DFT (PBEsol) gives Fe$_{2}$Ni$_{12}$AlGa (#139) an enthalpy of mixing ΔH$_{mix}$ from the P4/mmm end members FeNi$_{6}$Ga and FeNi$_{6}$Al of 0.884 meV/atom.